Relaxed structures from a DFT study of Li on Ga's site next to interstitial H in GaN (P63mc)

They can include metastable forms and reference structures, such as a clean host or a free molecule. Learned potentials proposed many of the starting structures, and made any amorphous part.

A periodic cell (Ga149HLiN150, charge -1), relaxed in HSEsol:
301
Lattice="15.8109 0 0 -7.9054 13.6926 0 0 0 15.4283" pbc="T T T"
Ga 6.325 1.827 -0.001
Ga 9.485 1.827 -0.001
Ga 7.905 4.565 -0.001
Ga -3.164 7.303 -0.001
Ga 3.163 7.303 -0.001
Ga 6.324 7.302 -0.001
Ga 9.485 7.302 -0.001
Ga -4.745 10.04 -0.001
Ga 4.743 10.04 -0.001
H -0.001 1.826 1.097
N 3.166 1.827 1.94
N 6.327 1.828 1.941
N 9.482 1.828 1.941
N 12.644 1.827 1.94
N -1.585 4.568 1.94
N 1.583 4.568 1.94
N 4.743 4.565 1.94
N 7.905 4.566 1.94
N 11.066 4.565 1.94
N -3.167 7.305 1.941
N -0.001 7.303 1.938
N 3.165 7.305 1.941
N 6.325 7.302 1.94
N 9.485 7.302 1.94
N -4.744 10.037 1.941
N -1.582 10.041 1.939
N 1.581 10.041 1.939
N 4.743 10.037 1.941
N 7.905 10.04 1.94
N -6.324 12.776 1.94
N -3.163 12.78 1.938
N -0.001 12.78 1.939
N 3.161 12.78 1.938
N 6.322 12.776 1.94
N -0.001 1.826 2.109
Ga 1.618 0.891 2.59
Ga 4.745 0.915 2.564
Ga 7.905 0.913 2.57
Ga 11.065 0.915 2.564
Ga 14.191 0.891 2.59
Ga -0.001 3.695 2.59
Ga 3.159 3.65 2.565
Ga 6.323 3.652 2.569
Ga 9.486 3.652 2.569
Ga 12.651 3.65 2.565
Ga -1.585 6.391 2.564
Ga 1.583 6.391 2.564
Ga 4.743 6.389 2.569
Ga 7.905 6.39 2.57
Ga 11.066 6.389 2.569
Ga -3.163 9.128 2.57
Ga -0.001 9.127 2.566
Ga 3.162 9.128 2.57
Ga 6.325 9.128 2.569
Ga 9.485 9.128 2.569
Ga -4.745 11.864 2.564
Ga -1.583 11.868 2.566
Ga 1.582 11.868 2.566
Ga 4.743 11.864 2.564
Ga 7.905 11.87 2.565
N 1.587 0.909 4.526
N 4.744 0.913 4.509
N 7.905 0.912 4.511
N 11.065 0.913 4.509
N 14.223 0.909 4.526
N -0.001 3.659 4.526
N 3.162 3.652 4.511
N 6.324 3.652 4.51
N 9.485 3.652 4.51
N 12.648 3.652 4.511
N -1.583 6.391 4.509
N 1.581 6.391 4.509
N 4.743 6.39 4.51
N 7.905 6.39 4.511
N 11.066 6.39 4.51
N -3.162 9.129 4.511
N -0.001 9.129 4.509
N 3.161 9.129 4.511
N 6.324 9.128 4.51
N 9.486 9.128 4.51
N -4.743 11.866 4.509
N -1.581 11.867 4.509
N 1.58 11.867 4.509
N 4.742 11.866 4.509
N 7.905 11.867 4.511
Ga -0.001 1.826 5.143
Ga 3.165 1.827 5.146
Ga 6.324 1.826 5.14
Ga 9.486 1.826 5.14
Ga 12.644 1.827 5.146
Ga -1.585 4.567 5.146
Ga 1.583 4.567 5.146
Ga 4.743 4.564 5.14
Ga 7.905 4.564 5.142
Ga 11.067 4.564 5.14
Ga -3.163 7.303 5.14
Ga -0.001 7.303 5.138
Ga 3.161 7.303 5.14
Ga 6.324 7.303 5.142
Ga 9.486 7.303 5.142
Ga -4.744 10.041 5.14
Ga -1.581 10.042 5.141
Ga 1.58 10.042 5.141
Ga 4.742 10.041 5.14
Ga 7.905 10.041 5.14
Ga -6.324 12.776 5.146
Ga -3.163 12.78 5.138
Ga -0.001 12.779 5.141
Ga 3.161 12.78 5.138
Ga 6.323 12.776 5.146
N -0.001 1.826 7.081
N 3.163 1.826 7.084
N 6.324 1.826 7.08
N 9.485 1.826 7.08
N 12.647 1.826 7.084
N -1.582 4.566 7.084
N 1.581 4.566 7.084
N 4.744 4.565 7.079
N 7.905 4.565 7.082
N 11.065 4.565 7.079
N -3.164 7.303 7.08
N -0.001 7.304 7.078
N 3.162 7.303 7.08
N 6.324 7.303 7.082
N 9.486 7.303 7.082
N -4.744 10.04 7.08
N -1.581 10.042 7.081
N 1.58 10.042 7.081
N 4.742 10.04 7.08
N 7.905 10.039 7.079
N -6.324 12.779 7.084
N -3.162 12.779 7.078
N -0.001 12.78 7.081
N 3.16 12.779 7.078
N 6.323 12.779 7.084
Ga 1.579 0.914 7.717
Ga 4.744 0.912 7.713
Ga 7.905 0.913 7.714
Ga 11.066 0.912 7.713
Ga 14.231 0.914 7.717
Ga -0.001 3.649 7.717
Ga 3.163 3.652 7.712
Ga 6.323 3.651 7.714
Ga 9.486 3.651 7.714
Ga 12.646 3.652 7.712
Ga -1.581 6.392 7.713
Ga 1.58 6.392 7.713
Ga 4.742 6.39 7.714
Ga 7.905 6.39 7.715
Ga 11.067 6.39 7.714
Ga -3.163 9.128 7.714
Ga -0.001 9.128 7.715
Ga 3.162 9.128 7.714
Ga 6.324 9.129 7.714
Ga 9.486 9.129 7.714
Ga -4.742 11.866 7.713
Ga -1.582 11.867 7.715
Ga 1.581 11.867 7.715
Ga 4.741 11.866 7.713
Ga 7.905 11.865 7.712
N 4.746 0.911 9.648
N 11.064 0.911 9.648
N 3.165 3.653 9.645
N 12.645 3.653 9.645
N -1.582 6.394 9.648
N 1.58 6.394 9.648
N -4.741 11.865 9.648
N 4.739 11.865 9.648
N 7.905 11.863 9.645
N 1.578 0.914 9.654
N 7.905 0.913 9.652
N 14.231 0.914 9.654
N -0.001 3.649 9.654
N 6.324 3.651 9.652
N 9.486 3.651 9.652
N 4.743 6.39 9.652
N 7.905 6.39 9.653
N 11.067 6.39 9.652
N -3.163 9.129 9.652
N -0.001 9.129 9.653
N 3.161 9.129 9.652
N 6.323 9.128 9.652
N 9.486 9.128 9.652
N -1.582 11.867 9.653
N 1.58 11.867 9.653
Ga -0.001 1.826 10.314
Ga 3.163 1.827 10.281
Ga 6.323 1.825 10.287
Ga 9.487 1.825 10.287
Ga 12.646 1.827 10.281
Ga -1.584 4.565 10.281
Ga 1.583 4.565 10.281
Ga 4.742 4.564 10.288
Ga 7.905 4.564 10.287
Ga 11.068 4.564 10.288
Ga -3.162 7.303 10.287
Ga -0.001 7.301 10.289
Ga 3.161 7.303 10.287
Ga 6.323 7.303 10.287
Ga 9.486 7.303 10.287
Ga -4.744 10.042 10.287
Ga -1.582 10.041 10.287
Ga 1.581 10.041 10.287
Ga 4.742 10.042 10.287
Ga 7.905 10.042 10.288
Ga -6.325 12.778 10.281
Ga -3.164 12.781 10.289
Ga -0.001 12.78 10.287
Ga 3.163 12.781 10.289
Ga 6.324 12.778 10.281
N 3.175 1.832 12.206
N 6.326 1.826 12.223
N 9.483 1.826 12.223
N 12.634 1.832 12.206
N -1.594 4.573 12.206
N 1.593 4.573 12.206
N 4.745 4.566 12.224
N 7.905 4.565 12.224
N 11.064 4.566 12.224
N -3.165 7.305 12.223
N -0.001 7.302 12.226
N 3.163 7.305 12.223
N 6.324 7.303 12.224
N 9.486 7.303 12.224
N -4.743 10.039 12.223
N -1.582 10.041 12.225
N 1.58 10.041 12.225
N 4.742 10.039 12.223
N 7.905 10.038 12.224
N -6.323 12.765 12.206
N -3.164 12.78 12.226
N -0.001 12.78 12.225
N 3.162 12.78 12.226
N 6.322 12.765 12.206
N -0.001 1.826 12.251
Ga 1.609 0.896 12.868
Ga 4.741 0.917 12.865
Ga 7.905 0.914 12.859
Ga 11.068 0.917 12.865
Ga 14.201 0.896 12.868
Ga 3.158 3.649 12.859
Ga 12.652 3.649 12.858
Ga -0.001 3.684 12.868
Ga 6.323 3.651 12.858
Ga 9.487 3.651 12.858
Ga -1.584 6.387 12.865
Ga 1.583 6.387 12.865
Ga 4.742 6.389 12.858
Ga 7.905 6.39 12.857
Ga 11.068 6.389 12.858
Ga -3.164 9.128 12.859
Ga -0.001 9.126 12.86
Ga 3.163 9.128 12.859
Ga 6.324 9.129 12.858
Ga 9.486 9.129 12.858
Ga -4.748 11.867 12.865
Ga -1.584 11.868 12.86
Ga 1.582 11.868 12.86
Ga 4.747 11.867 12.865
Ga 7.905 11.871 12.859
Li -0.001 1.826 14.725
N 1.656 0.869 14.758
N 4.761 0.917 14.8
N 7.905 0.914 14.797
N 11.048 0.917 14.8
N 14.153 0.869 14.758
N -0.001 3.739 14.758
N 3.166 3.654 14.795
N 6.326 3.655 14.797
N 9.483 3.655 14.797
N 12.643 3.654 14.795
N -1.595 6.404 14.8
N 1.594 6.404 14.8
N 4.747 6.391 14.797
N 7.905 6.39 14.796
N 11.063 6.391 14.797
N -3.164 9.128 14.797
N -0.001 9.129 14.798
N 3.163 9.128 14.797
N 6.325 9.125 14.797
N 9.484 9.125 14.797
N -4.739 11.849 14.8
N 4.737 11.849 14.8
N -1.581 11.867 14.798
N 1.58 11.867 14.798
N 7.905 11.861 14.795
Ga 3.132 1.813 15.41
Ga 12.677 1.813 15.41
Ga -1.556 4.546 15.41
Ga 1.555 4.546 15.41
Ga 4.736 4.561 15.425
Ga 11.073 4.561 15.425
Ga -0.001 7.294 15.42
Ga -1.583 10.041 15.425
Ga 1.582 10.041 15.425
Ga 7.905 10.049 15.425
Ga -6.328 12.811 15.41
Ga -3.171 12.784 15.42
Ga -0.001 12.781 15.425
Ga 3.169 12.784 15.42
Ga 6.327 12.811 15.41
